r²SCAN run on a-Ga-Zn-O (cation ratio Ga:Zn = 1:1), Zn atom (bonded to 4 O; 3.50 Å from the defect) at an O vacancy holding one H (charge -1; as H on metal; the missing O was bonded to 2 Ga and 1 Zn; nearest metals Ga at 1.2 Å, Ga at 1.8 Å, Zn at 2.1 Å, Ga at 3.4 Å and Ga at 3.7 Å) (remark: such values missed their lab check; a learned potential made the glass; metals trap two of the electrons) finished: nuclear quadrupole coupling constant C_Q of ⁶⁷Zn = 18.7 MHz, EFG asymmetry parameter η = 0.32